When S₃SeW₂ (space group Cm, No. 8) (at 1 GPa) is calculated with PBE0@PBE, the calculated VBM–CBM gap is 1.90 eV.
When HfZrTi2Se8 (space group Pmm2) (+2% biaxial strain in the (001) plane) is calculated with CHGNet 0.3.0 (machine-learned potential), the strain energy is 6.397 meV/atom and the direction-averaged in-plane stress σip (positive for tension) is 2.017 GPa.
We ran DFT (PBEsol) on HgNd₂O₆Si (space group P4/mmm, No. 123) and found that its mean atomic volume is 12.6 Å³/atom.
We ran DFT (PBEsol) on AlNi₆Pt (space group P4/mmm, No. 123) and found that its magnetic moment is 0.27 Bohr magnetons per atom.
When TiMoC (space group P31m) is calculated with PET-MAD-S 1.6 (machine-learned potential) (remark: without LO-TO splitting), the maximum zone-center phonon frequency (no LO-TO splitting) is 608 cm-1.
When CsHgF3 (space group Pm-3m) (on the lattice of CsPbF3) is calculated with DFT (PBEsol), the calculated smallest direct gap is 1.790 eV.
We ran SCAN on NaLaPd10 (space group P6/mmm) and found that its calculated VBM–CBM gap is 0.00 eV.
When Si₆TaW₂ (space group Fmmm, No. 69) is calculated with DFT (PBE), the formation enthalpy is -0.35 eV/atom.